- tin platinum oxide (SnPt2O6) [C2/m]: r2SCAN+D3(BJ)-ATM formation enthalpy -0.96 eV/atom